With hybrid DFT (HSE06), we obtain for La2ZrN2S2 (No. 139) a computed minimum direct band gap of 1.65 eV and a computed Eg (with SOC) of 1.59 eV.

With hybrid DFT (HSE06), we obtain for CdPuF5 (C2/c) a computed minimum direct band gap of 3.12 eV.

Calculations on Cu4O(PO4)2 (No. 2) with hybrid DFT (HSE06) yield a computed minimum direct band gap of 3.84 eV.

Calculations on Dy(IO3)3 (P21/c) with hybrid DFT (HSE06) (remark: 4f levels left out) yield a computed minimum direct band gap of 5.09 eV, a computed Eg (with SOC) of 4.97 eV and a computed lowest direct bandgap including spin-orbit interaction of 5.00 eV.

With hybrid DFT (HSE06), we obtain for C13H18N4O2 (No. 2) a computed minimum direct band gap of 4.85 eV and a computed Eg (with SOC) of 4.85 eV.

With hybrid DFT (HSE06), we obtain for Na2UO2(P2O7) (No. 33) a computed minimum direct band gap of 4.31 eV, a computed Eg (with SOC) of 4.08 eV and a computed lowest direct bandgap including spin-orbit interaction of 4.08 eV.

Calculations on Na2NiFeF7 (No. 74) with hybrid DFT (HSE06) yield a computed minimum direct band gap of 3.78 eV.

With hybrid DFT (HSE06), we obtain for Cs3RbAg2As2 (No. 6) a computed minimum direct band gap of 1.61 eV and a computed Eg (with SOC) of 1.61 eV.